Al$_{3}$Ga$_{4}$As$_{7}$ [#1], lead incorporated on the aluminum sublattice (site 2 of 2), 1 in 6 by DFT-LDA (remark: doubtful: it includes the strain energy of another functional's geometry) → substitution energy E$_{sub}$ 2.07 eV
CrInSr$_{3}$O$_{6}$ [#167], thallium incorporated on the indium sublattice, 1 in 4 by hybrid DFT (HSE06) (remark: not the ground state; doubtful: it includes the strain energy of another functional's geometry) → substitution energy E$_{sub}$ 2.52 eV